First-principles data

When the (11-20) surface of La2PdAgGe2 in P-6m2 (4.4 Å film) is calculated with DFT-r2SCAN, the mean nearest-neighbour distance is 2.671 angstrom, the film thickness measured between the outermost atomic centers is 2.700 angstrom and the separation of the closest pair of atoms is 2.533 angstrom.
We ran DFT-r2SCAN on a Nb atom occupying a Ga lattice site in chalcopyrite silver selenogallate (1 out of 8) and found that its computed widest band gap in the vicinity of the Fermi level is 0.507 eV and its computed gap between the highest occupied and lowest unoccupied levels is 0.000 eV. Experiment gives undoped AgGaSe2 (chalcopyrite, I-42d) a band gap of 1.83 eV (300 K).
We ran BEEF-vdW on a Pb atom occupying a Mg lattice site in monoclinic dimagnesium tricarbide in C2/m (doped with 4.17% lead) and found that its computed widest band gap in the vicinity of the Fermi level is 1.619 eV and its computed gap between the highest occupied and lowest unoccupied levels is 1.619 eV.
When a Sb atom occupying a Si lattice site in cubic MnFeSi2 in Fm-3m (1 out of 16) is calculated with WC, the density of states within about 0.4 eV of the Fermi energy is 0.747 states/eV per atom.
When RuCo3Cu in R3m is calculated with DFT-PBEsol, the density of states within about 0.2 eV of the Fermi energy is 1.121 states/eV per atom, the degree of spin polarisation around E_F is -32.36 %, the Voigt–Reuss–Hill shear modulus is 106.7 GPa, the Young's modulus E in the Hill approximation is 276.9 GPa, the second-order elastic constant C11 is 414.1 GPa and the second-order elastic constant C12 is 166.6 GPa.
When a (100) film of TiVAl2 (about 8 Å thick ({110} on the underlying tetragonal axes), with Tl for the outermost Al) is calculated with DFT-r2SCAN (remark: doubtful), the workfunction is 4.14 eV.
We ran PET-OMat-S (machine-learned potential) on monoclinic FePd4Ni7 in P2/m and found that its V/N is 12.5 Å3/atom.
We ran TM on the (110) surface of tetragonal GaGe2Bi in I-42d (slab thickness = 6.4 Å) and found that its workfunction is 4.41 eV.
We ran rev-vdW-DF2 on a two-dimensional structure of rhombohedral As3Se4 in R-3m (thickness of 2 layers) (remark: doubtful) and found that its cleavage energy E_cl is 0.36 J/m2.
When hexagonal NbMoCuAl3 in P6_3mc is calculated with OFR2 (remark: doubtful: it includes the strain energy of another functional's geometry), the ΔH_mix relative to Nb2CuAl3 (P63/mmc) and Mo2CuAl3 (P63/mmc) is -17.25 meV/atom.
We ran DFT-HSE06 on cubic ordered BaMg0.75Cd0.25 in Im-3m and found that its V/N is 41.5 Å3/atom.
We ran vdW-DF3-opt2 on a Pt atom occupying a Ti lattice site in anatase titanium(IV) oxide in I4_1/amd (1 out of 10) and found that its substitution energy E_sub is 8.99 eV.
When the (001) surface of TiSe2 in Fd-3m (12.6 Å film) is calculated with PET-MAD-S 1.6+D3(BJ) (machine-learned potential), the surface energy is 0.65 J/m2.
We ran HISS on the (001) surface of monoclinic RbAgS3 in C2/c (slab thickness = 10.5 Å) and found that its computed band gap E_g is 3.04 eV.
When the (11-20) surface of hexagonal Pt2Zn4AlSi in P-6m2 (slab thickness = 6.3 Å) is calculated with PET-OMAD-S (machine-learned potential), the surface energy is 1.33 J/m2.
When trigonal Na2Ba6PN in P-3m1 is calculated with DFT-r2SCAN, the density of states within about 0.4 eV of the Fermi energy is 0.863 states/eV per atom and the ΔH_mix relative to NaBa3N (P63/mmc) and NaBa3P (P63/mmc) is 29.97 meV/atom.
When the (100) surface of monoclinic Ba2CdB2O6 in C2/m (slab thickness = 4.2 Å) is calculated with DFT-PBEsol, the surface energy is 0.77 J/m2.
When the (101) surface of NdCo2As2 in I4/mmm (3.7 Å film) is calculated with DFT-PBEsol, the magnetic moment is 0.77 Bohr magnetons per atom.
When the (110) surface of orthorhombic PtAg2Cu3 in Pmmm (slab thickness = 8.8 Å) is calculated with DFT-HSE06, the workfunction is 4.69 eV.
We ran DFT-r2SCAN on monoclinic Y2Co2IrRh in C2/m (remark: not the ground state; doubtful) and found that its maximum zone-centre phonon frequency ω_max of the modelled cell is 264.5 1/cm and its ΔH_mix relative to Y2Ir3Rh (R-3m) and Y2Co3Rh (R-3m) is -40.85 meV/atom.
We ran DFT-r2SCAN on a Ga atom occupying an Al lattice site in orthorhombic CrFe2AlB4 in Pmmm (1 out of 4) and found that its lattice parameter along the a axis is 2.905 angstrom, its unit-cell edge length b is 2.911 angstrom, its cell parameter along the c axis is 8.048 angstrom, its average distance from the dopant site to its 2 nearest neighbors is 2.241 angstrom and its volumetric strain based on volume per atom is 0.107 %.
We ran r2SCAN+rVV10 on a neutral vacancy on the Cr sublattice (site 3 of 3) in trigonal CrHfCN in P3m1 (48 atoms/cell) and found that its density of states within about 0.4 eV of the Fermi energy is 0.237 states/eV per atom, its degree of spin polarisation around E_F is 66.88 %, its total spin magnetic moment of the cell is 27.77 Bohr magnetons and its maximum local spin moment is 2.570 Bohr magnetons.
We ran vdW-DF-cx on the (110) surface of cubic MgRhCuSn in F-43m (slab thickness = 4.4 Å) and found that its computed band gap E_g is 0.00 eV.
When a Pb atom occupying a Mg lattice site in cubic Ca3MgN in Pm-3m (1 out of 8) is calculated with vdW-DF-cx (remark: doubtful: it includes the strain energy of another functional's geometry), the substitution energy E_sub is -1.95 eV.